First-principles data

HSE predicts that W on Mo's site in free-standing monolayer MoS2 (2H) under 2% biaxial compression (remark: not checked against measurements) has an E$_f$(q=0), references bcc W and bcc Mo of 0.18 eV.
rev-vdW-DF2 gives an adatom of N on free-standing monolayer ZrNCl (β) (remark: the same atoms are lower as another defect; not checked against measurements) an E$_f$(q = 0), N$_2$ gas reference of 4.83 eV.